Simulation summary

According to DFT (LDA), a bilayer of α-In2Se3-type In2S3 (fourfold side down) on α-In2Se3-type In2S3 (fourfold side up) in AcBbA AbBcA stacking (at -2% biaxial strain, sites lettered from the bottom, anions in capitals) (remark: not checked against measurements; a layer's own planes slip at some shifts, so it may keep its form only by symmetry) has a ΔE relative to AcBbA BcCaB stacking of 67.76 meV per unit cell and a spacing of the atomic planes bounding the van der Waals gap of 3.639 angstrom.